With LAK with a full core hole on r2SCAN geometries, we obtain for an O atom (neighbours Ga at 1.96 Å (which has 5 O), In at 2.07 Å (5 O), In at 2.12 Å (6 O); 3.97 Å from the defect) at an O vacancy (charge 0; the missing O was bonded to 2 Ga and 1 Zn; nearest metals Zn at 1.6 Å, Ga at 1.6 Å, Ga at 1.6 Å, Ga at 3.1 Å and Ga at 3.3 Å) in amorphous In-Ga-Zn-O (In:Ga:Zn = 1:2:1) (1 eV smearing, energy calibration from the experimental ZnO peak position) (remark: such values missed their lab check; a learned potential made the glass) an onset energy of the oxygen K-edge NEXAFS spectrum at the 0.25 Mb level of 530.45 eV, an O K-edge XAS intensity-weighted average energy (IWAE, 528–548 eV) of 538.45 eV, an energy position of peak 1 of 4 in the O K-edge X-ray absorption near-edge structure of 533.7 eV, an O K-edge NEXAFS peak energy (2nd peak out of 4) of 535.7 eV, an E_peak (O K-edge absorption, peak 3 of 4) of 541.4 eV and a photon energy of the 4th of 4 absorption maxima at the oxygen K edge of 545.6 eV.